DFT results

Calculations on Ge solute substituting for Pd at the edge dislocation with Burgers vector 1/2⟨110⟩ in Pd in Fm-3m (Burgers vector 1/2⟨110⟩, line along ⟨112⟩, glide plane (111), one defect per 9.5 Å of line) with DFT (PBEsol) yield a nearest-neighbor distance of Ge in the bulk of 2.71 angstrom and a Lowdin charge of Ge, bulk of -0.33 e.
Calculations on an extra Ge atom in organosilicate glass (SiCOH) with one methyl group to each Si (charge 0, mean over cells' lowest sites) with r2SCAN meta-GGA (remark: this method missed its lab check; the glass is a bond-switching model) yield a dNN of Ge of 1.55 angstrom.